Computed values

Crystal, System, Functional, Remark, Result
"thermal ALD of CuAl on Al/Cu-terminated η2-CuAl(001) (axes b < c < a) from Cu(hfac)2, then Al(CH3)3, then H2", "doses: 10 Pa for 2 s then 100 Pa for 10 s then 100 Pa for 10 s, with 5 s purges, hfac: hexafluoroacetylacetonate", a mean-field microkinetic model on r2SCAN+rVV10//rev-vdW-DF2 (worse than guessing on published processes), "this model missed its lab check; the precursor already loosens a ligand as it lands; the model has no sink for the precursor's carbon, so any that stays limits growth; saturation is unsure, as dense layers rebuild the surface; no growth of CuAl, with solid Al2O3 favoured; that may be false, as this functional puts deposition too far uphill", net areal density of Al atoms added per cycle at 100 °C 0.00 atoms/nm²; net areal density of Cu atoms added per cycle at 100 °C 0.00 atoms/nm²
two-step thermal ALD cycle (Ni(EtCp)2 / AlH(CH3)2) depositing NiAl on Al-terminated NiAl(100), "doses: 10 Pa for 2 s then 100 Pa for 10 s, with 5 s purges", a mean-field microkinetic model on RPBE//rev-vdW-DF2 (worse than guessing on published processes), "this model missed its lab check; the model has no sink for the precursor's carbon, so any that stays limits growth; saturation is unsure, as dense layers rebuild the surface; the cycles deposit an excess of the co-reactant's metal, with solid C favoured; the co-reactant alone keeps depositing its own metal", net areal density of Al atoms added per cycle at 200 °C 65 atoms/nm²; net areal density of Ni atoms added per cycle at 200 °C 0.00 atoms/nm²; net areal density of Al atoms added per cycle at 300 °C 6200 atoms/nm²; net areal density of Ni atoms added per cycle at 300 °C 0.00 atoms/nm²; net areal density of Al atoms added per cycle at 400 °C 64000 atoms/nm²; net areal density of Ni atoms added per cycle at 400 °C 0.00 atoms/nm²